Simulation summary

(110)-oriented TiNbWAl surface (P4mm, no. 99), film thickness 6.9 Å
functional: rev-vdW-DF2
work function: 4.87 eV

InSbTe2, sheet
functional: PBEsol
work function: 4.00 eV

(100)-oriented BaAgCuSb2 surface (P4/nmm, no. 129), film thickness 4.7 Å
functional: PBEsol
work function: 3.68 eV

Nb2Co3Sn, (10-10) film, film thickness ~9 Å, plane indexed on the ordered lattice, Rh replacing the outermost Co atoms
functional: PBEsol
work function: 4.45 eV

HfTiS2Se2 (Pm, no. 6), sheet, 3 layers thick
functional: LDA
work function: 5.77 eV

Co2PtNi3Al6, (100) film, ~12 Å slab cut parallel to {102} of the tetragonal parent structure, with Ir occupying the outermost Co sites
functional: PBEsol
work function: 4.81 eV

(10-10)-oriented Ti2InN surface (P63/mmc, no. 194), film thickness 10.6 Å
functional: r²SCAN+SOC
work function: 3.65 eV

(11-20)-oriented CrB2 surface (R-3m, no. 166), film thickness 4.3 Å
functional: PBEsol
work function: 5.22 eV
experimental value: CrB2 (P6/mmm): work function 3.18 eV

(101)-oriented HfMoN surface (P4/nmm, no. 129), film thickness 8.8 Å
functional: r2SCAN
work function: 4.29 eV

(110)-oriented SrMg4 surface (I4/m, no. 87), film thickness 10.2 Å
functional: r2SCAN
work function: 3.75 eV

TaWS2Se2, sheet
functional: HSE06
remark: doubtful
work function: 5.95 eV

(11-20)-oriented MgCu2In surface (P63/mmc, no. 194), film thickness 10.9 Å
functional: mBEEF
work function: 4.57 eV

Sc4TiAs5, (100) film, approx. thickness: 8 Å, orientation: {310} (parent cubic basis), substitution: Lu for outermost Sc
functional: HSE12s
work function: 3.85 eV

TiZnGa, (11-20) film, thickness of about 8 Å, with substitution of the outermost Ga by Pb
functional: r2SCAN
work function: 4.33 eV

(110)-oriented NbIr4Al5 surface (P4/mmm, no. 123), film thickness 8.4 Å
functional: MS-B86bl
work function: 4.75 eV

CoNiGe2 (Pmn21), (010) surface, 15.9 Å film
functional: AM05
work function: 4.44 eV

Zr3Sn, (001) film, around 10 Å in thickness
functional: MGGAC
work function: 4.21 eV

CaZnAl (Imm2), (100) surface, 4.5 Å film
functional: r²SCAN+D4
work function: 3.42 eV

WIr3, (100) film, ~9 Å slab cut parallel to {0001} of the hexagonal parent structure, with Rh occupying the outermost Ir sites
functional: r2SCAN
work function: 5.11 eV

(0001)-oriented β-U2N3 surface, film thickness 17.0 Å
functional: r2SCAN
work function: 4.08 eV

(100)-oriented DyCuAs2 surface (P4/nmm, no. 129), film thickness 3.9 Å
functional: PBEsol
work function: 4.52 eV

(100)-oriented Ni3In surface (I4/mmm, no. 139), film thickness 5.7 Å
functional: vdW-DF-C09
work function: 4.55 eV

(10-10)-oriented BaIrRh2In4 surface (R-3m, no. 166), film thickness 3.9 Å
functional: r²SCAN+SOC
work function: 3.81 eV

VSiTe (P4/nmm, no. 129), sheet, layer number N = 1
functional: r2SCAN
work function: 4.54 eV

(100)-oriented NpNi2Ge2 surface (I4/mmm, no. 139), film thickness 4.0 Å
functional: HSE06
remark: not the ground state
work function: 4.22 eV

(001)-oriented PtCuZn3 surface (C2/c, no. 15), film thickness 8.7 Å
functional: r²SCAN+SOC
work function: 4.77 eV

(010)-oriented CuSn2As3 surface (Cc, no. 9), film thickness 18.7 Å
functional: r2SCAN
work function: 4.58 eV

(001)-oriented Mg2YGa4 surface (C2/c, no. 15), film thickness 14.4 Å
functional: r2SCAN
work function: 3.84 eV

Mg3CuAl3Ge2 (P-62m), (10-10) surface, 17.4 Å film
functional: AM05
work function: 3.59 eV

(010)-oriented Pd4Au3 surface (Immm, no. 71), film thickness 7.9 Å
functional: HSE06
work function: 5.22 eV

(010)-oriented Ca2RuSi2 surface (C2/m, no. 12), film thickness 8.5 Å
functional: r²SCAN+rVV10
work function: 3.44 eV

(001)-oriented Au5Zn2Al2 surface (C2/m, no. 12), film thickness 20.7 Å
functional: HSE06
work function: 4.44 eV